PBEsol predicts that a (110) slab of Ni3Cu (space group P4/mmm, No. 123) (7.0 Å film) has a density of states N(E) averaged over approximately E_F ± 0.2 eV of 1.607 states/eV per atom, a DOS spin polarization near E_F of -71.90 % and a largest on-site spin moment of 0.721 μ_B.
LDA gives a (11-20) slab of YNi4GaAl2 (space group R-3m, No. 166) (4.0 Å film) (remark: doubtful: it includes the strain energy of another functional's geometry) a specific surface energy of 1.9 J/m^2.
r2SCAN gives Co substituting for Fe in V4FeGe3 (space group C2/c) (1 in 4) (remark: doubtful: the cells may be in different spin or electronic states, so their differences needn't come from the stated change) a DOS spin polarization near E_F of -7.34 % and a total magnetization of the cell of 10.46 μ_B.
HISS gives a (001) slab of LaCuO3 (space group P2_1/c, No. 14) (12.5 Å film) a calculated lowest direct band-gap energy E_dir of 3.378 eV.
PBEsol+DMFT predicts that a (001) slab of MoSi2O6 (space group C2/c, No. 15) (4.9 Å film) has a highest long-lived on-site d-electron moment in the paramagnetic (PM) phase of 1.808 μ_B and a highest instantaneous on-site magnetic moment of the d electrons of 2.154 μ_B.
HSE06 gives Cu2MoSe4 (space group I-42m) a conduction-band effective mass of 1.17 m_e.
HISS gives Nb14VSn (space group P4/mmm, No. 123) a density of states N(E) averaged over approximately E_F ± 0.4 eV of 0.866 states/eV per atom.
HSE06 predicts that a (10-10) film of Zr6Ga2Al (about 13 Å thick (on the ordered crystal's own axes), with Zn for the outermost Ga) has a calculated band gap of 0.0 eV.
BLYP gives a Sn-on-Bi substitution in LaPd6Bi (space group P4/mmm, No. 123) (1 in 4) a density of states N(E) averaged over approximately E_F ± 0.4 eV of 0.349 states/eV per atom.
r2SCAN predicts that a B-on-P substitution (site 4 of 4) in black ZnP2 (1 in 16) has a substitution energy E_sub of 2.5 eV.
r2SCAN+rVV10 gives a neutral N vacancy (site 2 of 7) in InGa3Al3N7 (space group R3m, No. 160) (42-atom cell, from the pure elements) (remark: doubtful: it includes the strain energy of another functional's geometry) a formation enthalpy of 3.6 eV.
MACE-MPA-0 (machine-learned potential) gives an Ag-on-Ni substitution (6-fold site) in HfNiAl (space group P-62m, No. 189) (1 in 9) a substitution energy E_sub of 1.8 eV.